Computed values

Calculations on Al4 As1 P2 Sb1 (0 1 0) (Cm) (10.1 Å slab) with GGA-PBE yield a surface energy of 0.64 J/m².
With GGA-PBEsol, we obtain for anticotunnite Rb₂S (0 1 0) (5.0 Å slab) a surface energy of 0.16 J/m².
Calculations on Ag1 Cr1 S2 (11-20) (R3m) (6.9 Å slab) with DFT-LDA (remark: doubtful: it includes the strain energy of another functional's geometry) yield a surface energy of 0.92 J/m².
Calculations on ordered MgSe₀.₇₅Te₀.₂₅ (0 1 0) (Cm) (4.3 Å slab) with PET-OMat-S+D3(BJ) (machine-learned potential) yield a surface energy of 0.49 J/m².